{"compound": "gas-phase dissociation MoEtCl3 → MoCl3 + C2H5", "method": "r2SCAN-D4//ωB97X-D3(BJ)", "remark": "not checked against measurements", "dissociation energy at 0 K [eV]": 2.20}
{"compound": "the reaction Al(acac)I* → AlI* + acac* on Al/Rh-terminated RhAl(110)", "system": "acac: acetylacetonate", "method": "r2SCAN+rVV10//rev-vdW-DF2", "remark": "this method puts whole depositions too far uphill; a pose with a barely broken bond is lower", "reaction energy with each species adsorbed separately [eV]": 1.14}
{"compound": "the reaction HCOOH* → COOH* + H* on Ir(211)", "method": "optB88-vdW//rev-vdW-DF2", "remark": "the same calculation in rev-vdW-DF2 missed its lab check; the saddle is mainly another motion than the bond's breaking", "barrier height from the adsorbed reactant to the transition state [eV]": 0.16, "transition-state energy referenced to the vapour-phase reactant [eV]": -0.97}
{"compound": "the first transition state in the aqueous cleavage of the Si-Si bond of SiH2(OH)-Si(SiH3)3 (a cluster model of silicon) by OH⁻", "system": "3 further explicit waters, etchant at 1 mol/L, associative path; at this point: Si-O forms", "method": "ωB97M-V/SMD//B3LYP-D4", "Si-Si Wiberg bond order (bond to the leaving group)": 0.92, "IAO atomic charge at the Si centre [e]": 0.92, "IAO charge on the leaving Si [e]": -0.23, "WBI of the forming Si–O bond": 0.06}
{"compound": "HNMe2 adsorbed on Mo(110), with half a layer of O in threefold hollows (2×1)", "system": "coverage 0.89 per nm², intact", "method": "rev-vdW-DF2", "shortest N-Mo bond length between adsorbate and surface [Å]": 2.38}
{"compound": "dissociative attachment process e + RuO2F2 → F⁻ + RuO2F in the gas phase", "method": "CCSD(T)//ωB97X-D3(BJ)", "remark": "not checked against measurements; some of this molecule's thresholds have a large triples correction", "minimum energy thermochemically required for the reaction at 0 K [eV]": -0.28}
{"compound": "amorphous SiO2 of ordinary density, built by bond switching", "system": "reaction Si-O + NH3 → Si-NH2 + H-O of one molecule with one Si-O bond, at one 1.63 Å bond picked for a low transition state, with the attacked Si bonded to 4 O, and the leaving O to 2 Si at an angle of 131° to the bond, before the molecule comes", "method": "r2SCAN+rVV10", "remark": "the glass is a bond-switching model", "net atomic charge on the attacked Si (Bader) [e]": 3.26, "Bader charge of the leaving oxygen [e]": -1.63}
{"compound": "the reaction IrCl3* + SiI3* → IrCl2* + SiClI3* on Si-terminated IrSi(011) (axes b < a < c)", "method": "RPBE//rev-vdW-DF2", "remark": "this method puts whole depositions too far uphill; a bond is so stretched that an adsorbate may be little more than its pieces", "reaction energy with each species adsorbed separately [eV]": 0.60}
{"compound": "gaseous InEtCl2⁺", "system": "doublet, cation of: dichloro(ethyl)indium", "method": "ωB97X-D3(BJ)", "ZPVE [eV]": 1.773}
{"compound": "surface-fluorinated monoclinic ZrO2(-111) (F coverage: 18.0 atoms/nm²)", "system": "reaction Zr* + 4 F* + 2 H(Me2amd)(g) → Zr vacancy + ZrF2(Me2amd)2(g) + 2 HF(g) (Me2amd = N,N'-dimethylacetamidinate) at a top Zr atom (originally bonded to already come out onto the surface, 6.4 Å from its site, and has 6 F), in a rebuilt form of the surface, 1.33 nm² cell", "method": "ωB97M-V//r2SCAN+rVV10", "remark": "r2SCAN+rVV10 missed its lab check on which materials etch; the surface has many rebuilt forms, and lower ones may exist; the surface is metastable, as it has a lower form", "energy of the overall reaction per atom removed [eV]": 3.27}
{"compound": "[Ti(OH)4(H2O)2](aq)", "system": "distorted octahedral, singlet", "method": "B3LYP-D4/C-PCM with no outer waters", "minimum Ti–OH bond distance [Å]": 1.843, "max. titanium–hydroxide bond length r(Ti–OH) [Å]": 1.900, "length of the shortest Ti–OH₂ bond [Å]": 2.320, "longest Ti–water bond distance [Å]": 2.424}
{"compound": "isolated neutral Zn–Te diatomic system", "system": "lowest electronic state found, spin-unrestricted", "method": "scalar-relativistic LDA", "remark": "unlike r2SCAN's", "net unpaired electron count at an internuclear distance of 0.4 Å": 2, "net unpaired electron count at an internuclear distance of 0.45 Å": 2, "net unpaired electron count at an internuclear distance of 0.6 Å": 0.00}